{"compound": "OH-covered SiO2 (101) surface (α-cristobalite model) with 4.9 (Si-O)3Si-OH groups per nm²", "system": "etch step (*NH)(*O)2SiF + HCl(g) → (*O)2SiClF···*NH2 (HCl adding across the Si-N back bond; NH in place of one of the site's O neighbours), surface unit cell of 1.63 nm²", "method": "HSE06-D3(BJ)//r2SCAN+rVV10", "remark": "r2SCAN+rVV10 missed its lab check on barriers", "activation energy from the adsorbed state [eV]": 0.72, "TS energy relative to separated reactants [eV]": 0.35, "reverse activation energy [eV]": 0.09}